DFT results

RPBE on rescaled r²SCAN geometries predicts that F at a vacancy trap on the N sublattice of Ti2CN in #141 (F next to 6 Ti) (remark: not checked against measurements; the lowest interstitial has a host atom off its site, which may take a high barrier to reach; in the undisturbed crystal it would dissolve less, bind to vacancies much more strongly and perhaps move faster) has a binding energy of interstitial F to the vacancy (positive if they attract, without zero-point energy) of 4.38 eV and a binding energy of interstitial F to the vacancy (positive if they attract, with zero-point energy from r2SCAN) of 4.39 eV.